When La on Ti's site in tetragonal BaTiO3 [P4mm] is calculated with DFT-r2SCAN (remark: the perfect host is probably unstable at 0 K), the nearest-neighbor La-O distance (charge state 0) is 2.22 Å, the La dopant offset from the lattice site at q = 0 is 0.09 Å, the nearest-neighbor La-O distance (charge state -1) is 2.23 Å and the La dopant offset from the lattice site at q = -1 is 0.06 Å.